Computed values

Within DFT-r2SCAN, tetragonal B₂SO₆ (I-42d) is found to have an electronic dielectric constant of 2.73.